HISS gives a 2D slab of TiP2O6F2 in P-3m1 (2 layers) a mean electron effective mass of 1.04 electron masses. AM05 predicts that CaMg2PBi in P3m1 (remark: doubtful) has a mean electron effective mass of 0.12 electron masses. DFT-LDA gives Al2Ga3N3As2 in C2 a mean electron effective mass of 0.12 electron masses. rVV10 gives a 2D slab of Sn4PtS3Se7 in Cm (2 layers) a mean electron effective mass of 0.67 electron masses. GLLB-SC gives Zn2SiGeP4 in I-4 a mean electron effective mass of 0.49 electron masses. r2SCAN meta-GGA predicts that Ir4Bi3AsS4 in R3 has a mean electron effective mass of 0.54 electron masses. HSE06+D3 gives SnPtO4 in C2/m a mean electron effective mass of 0.95 electron masses. DFT (PBEsol) predicts that K4H4SeS3 in P1 has a mean electron effective mass of 0.49 electron masses.